Computed values

| compound | symmetry | case | method | shortest I–I distance [Å] |
|---|---|---|---|---|
| In4Ga4Te7I | P1 | middle pair | DFT-PBEsol | 4.399 |